Simulation summary

Task: estimate the vdW-DF-cx result for Mg4Pd6SnPb (C2/m) (remark: doubtful: it includes the strain energy of another functional's geometry).
Answer: mixing energy relative to Mg2Pd3Sn and Mg2Pd3Pb in the P-3m1 structure -0.312 meV per atom